MACE-MPA-0 (machine-learned potential) gives Ti3Sc (space group #63) an isotropic shear modulus μ (Hill approximation) of 47.50 GPa, a Hill-averaged Young's modulus of 123.5 GPa, a Poisson's ratio from the Hill-averaged bulk and shear moduli of 0.300, a polycrystalline P-wave velocity of 6.248 km s⁻¹, a v_t (polycrystal) of 3.342 km s⁻¹ and a Θ_D (elastic) of 420.9 K.

PET-MAD-S 1.6 (machine-learned potential) gives PdCu5Zn6 (space group Cmmm) an isotropic shear modulus μ (Hill approximation) of 27.68 GPa, a Hill-averaged Young's modulus of 77.02 GPa, a Poisson's ratio from the Hill-averaged bulk and shear moduli of 0.391, a polycrystalline P-wave velocity of 4.181 km s⁻¹, a v_t (polycrystal) of 1.768 km s⁻¹ and a Θ_D (elastic) of 254.7 K.

AM05 gives Ta2O5 (space group C2/m) (remark: doubtful: it relaxed to a cell whose proportions differ from the given one's by over 8%) an isotropic shear modulus μ (Hill approximation) of 29.66 GPa, a Hill-averaged Young's modulus of 78.88 GPa, a Poisson's ratio from the Hill-averaged bulk and shear moduli of 0.330, a polycrystalline P-wave velocity of 4.351 km s⁻¹, a v_t (polycrystal) of 2.193 km s⁻¹ and a Θ_D (elastic) of 284.7 K. In experiments on Ta2O5 (phase not stated), the shear modulus is 58 GPa (effective C44 of textured sputtered film, surface acoustic waves), the Young's modulus is 116 GPa (film, ion-beam sputtered, 150 nm on fused silica, nanoindentation continuous stiffness), the Poisson's ratio is 0.29 (film), the longitudinal speed of sound is 4.8 km/s (textured sputtered film, surface acoustic waves) and the transverse speed of sound is 2.6 km/s (textured sputtered film, surface acoustic waves).

PET-OMat-S (machine-learned potential) predicts that GaCo5Mn6 (space group #65) has an isotropic shear modulus μ (Hill approximation) of 76.18 GPa, a Hill-averaged Young's modulus of 196.7 GPa, a Poisson's ratio from the Hill-averaged bulk and shear moduli of 0.291, a polycrystalline P-wave velocity of 5.711 km s⁻¹, a v_t (polycrystal) of 3.099 km s⁻¹ and a Θ_D (elastic) of 448.3 K.

DFT-PBEsol gives BiSn3LiTe5 (space group #160) an isotropic shear modulus μ (Hill approximation) of 21.23 GPa, a Hill-averaged Young's modulus of 53.72 GPa, a C11 of 70.77 GPa, a C12 of 22.48 GPa and a C13 of 26.49 GPa.

PET-OMat-S (machine-learned potential) predicts that Co2ZrMg (space group #225) has an isotropic shear modulus μ (Hill approximation) of 66.86 GPa, a Hill-averaged Young's modulus of 170.9 GPa, a C11 of 211.2 GPa, a C12 of 86.67 GPa, a C44 of 70.12 GPa and a Poisson's ratio from the Hill-averaged bulk and shear moduli of 0.278.

PET-OMat-S (machine-learned potential) gives Au2Rh2Sr4CN (space group #139) an isotropic shear modulus μ (Hill approximation) of 31.46 GPa, a Hill-averaged Young's modulus of 81.04 GPa, a max. Γ phonon freq. (computed cell) of 814.8 cm-1, an alloy formation enthalpy from the P4/mmm parent compounds Sr2RhAuN and Sr2RhAuC of -24.50 meV per atom, a Poisson's ratio from the Hill-averaged bulk and shear moduli of 0.288 and a polycrystalline P-wave velocity of 3.859 km s⁻¹.

PET-OMat-S (machine-learned potential) gives Ga5In3NAs7 (space group #1) an isotropic shear modulus μ (Hill approximation) of 28.15 GPa, a Hill-averaged Young's modulus of 72.08 GPa, a max. Γ phonon freq. (computed cell) of 407.1 cm-1, an alloy formation enthalpy from the R3 parent compounds Ga8NAs7 and In8NAs7 of 33.51 meV per atom, a Poisson's ratio from the Hill-averaged bulk and shear moduli of 0.280 and a calculated Vickers hardness (empirical relation) of 4.250 GPa.

DFT-PBEsol gives Yb2H2BrCl (space group #99) an isotropic shear modulus μ (Hill approximation) of 24.94 GPa, a Hill-averaged Young's modulus of 60.80 GPa, an alloy formation enthalpy from the P4/nmm parent compounds YbHCl and YbHBr of 5.048 meV per atom, a Poisson's ratio from the Hill-averaged bulk and shear moduli of 0.219, a polycrystalline P-wave velocity of 3.011 km s⁻¹ and a v_t (polycrystal) of 1.806 km s⁻¹.

PET-OMat-S (machine-learned potential) predicts that AgCu2Co7 (space group #38) has an isotropic shear modulus μ (Hill approximation) of 56.44 GPa, a Hill-averaged Young's modulus of 151.5 GPa, a max. Γ phonon freq. (computed cell) of 271.7 cm-1, an alloy formation enthalpy from the Amm2 parent compounds Co7Ag3 and Co7Cu3 of 7.466 meV per atom, a Poisson's ratio from the Hill-averaged bulk and shear moduli of 0.342 and a polycrystalline P-wave velocity of 5.076 km s⁻¹.

PET-OMat-S (machine-learned potential) gives CuAu9 (space group #10) (remark: doubtful) an isotropic shear modulus μ (Hill approximation) of 13.92 GPa, a Hill-averaged Young's modulus of 40.38 GPa, a max. Γ phonon freq. (computed cell) of 169.9 cm-1, a Poisson's ratio from the Hill-averaged bulk and shear moduli of 0.451, a polycrystalline P-wave velocity of 2.970 km s⁻¹ and a v_t (polycrystal) of 0.892 km s⁻¹.

MACE-MPA-0 (machine-learned potential) gives ordered Sr3Al0.5Ga0.5O (space group #225) an isotropic shear modulus μ (Hill approximation) of 27.59 GPa, a Hill-averaged Young's modulus of 66.54 GPa, a max. Γ phonon freq. (computed cell) of 270.5 cm-1, a Poisson's ratio from the Hill-averaged bulk and shear moduli of 0.206, a polycrystalline P-wave velocity of 4.333 km s⁻¹ and a v_t (polycrystal) of 2.636 km s⁻¹.

MACE-MPA-0 (machine-learned potential) gives Ni3Pt4Mo2 (space group #12) an isotropic shear modulus μ (Hill approximation) of 107.0 GPa, a Hill-averaged Young's modulus of 284.1 GPa, a max. Γ phonon freq. (computed cell) of 212.1 cm-1, a Poisson's ratio from the Hill-averaged bulk and shear moduli of 0.327, a polycrystalline P-wave velocity of 5.246 km s⁻¹ and a v_t (polycrystal) of 2.659 km s⁻¹.

MACE-MPA-0 (machine-learned potential) predicts that ordered HfVSi0.5Ge0.5 (space group #63) has an isotropic shear modulus μ (Hill approximation) of 65.74 GPa, a Hill-averaged Young's modulus of 171.4 GPa, a max. Γ phonon freq. (computed cell) of 347.2 cm-1, an alloy formation enthalpy from the I4/mmm parent compounds HfVGe and HfVSi of 1.835 meV per atom, a Poisson's ratio from the Hill-averaged bulk and shear moduli of 0.304 and a polycrystalline P-wave velocity of 4.950 km s⁻¹.

PET-OMAD-S (machine-learned potential) gives In3YMg2 (space group #65) an isotropic shear modulus μ (Hill approximation) of 29.76 GPa, a Hill-averaged Young's modulus of 74.63 GPa, a Poisson's ratio from the Hill-averaged bulk and shear moduli of 0.254, a polycrystalline P-wave velocity of 3.946 km s⁻¹, a v_t (polycrystal) of 2.267 km s⁻¹ and a Θ_D (elastic) of 263.5 K.

PET-OMAD-S (machine-learned potential) gives RhKTe2 (space group #164) an isotropic shear modulus μ (Hill approximation) of 22.61 GPa, a Hill-averaged Young's modulus of 58.10 GPa, a C11 of 89.12 GPa, a C12 of 36.77 GPa, a C13 of 27.86 GPa and a C33 of 55.77 GPa.